Formula & Case & Method & Remark & Shortest distance from the molecule's O to the surface's Cu [Å] & Height of the precursor's Ru above the undisturbed layer's top heavy atom [Å] & Net Bader charge of the adsorbed molecule [e] \\
\hline
clean Cu(111) & RuO4 adsorbed on a full inhibitor layer of ethanol (bound by EtOH → C2H5O* + ½ H2; 4.7 per nm²), surface cell area 1.48 nm² & r2SCAN+rVV10 & the inhibitors move aside, over an unknown barrier & 1.95 & -0.8 & -2.06 \\